DFT results

Crystal; Space group; System; Method; Remark; Energy relative to the ferromagnetic start [meV per Cr atom]
TaCrN2; P4/mmm; collinear AFM, moments changing sign from one (110) plane to the next; WC; doubtful: it includes the strain energy of another functional's geometry; -32.77
CuAl2-type CrSb2; -; collinear AFM, moments changing sign from one (001) plane to the next; rSCAN; doubtful: it includes the strain energy of another functional's geometry; 399.0
NiAs-type CrTe; P6_3/mmc; collinear AFM, moments changing sign from one (0001) plane to the next; DFT-PBE; doubtful: it includes the strain energy of another functional's geometry; 82.09